{"compound": "ZnBeSe2", "space_group": "Pmn21, no. 31", "method": "r2SCAN meta-GGA", "modulus of rigidity [GPa]": 40.7, "Young's modulus E [GPa]": 103, "negative ratio of transverse to axial strain": 0.26, "density [g/cm3]": 4.87, "bulk modulus [GPa]": 71.3, "elastic anisotropy index Aᵁ": 0.55}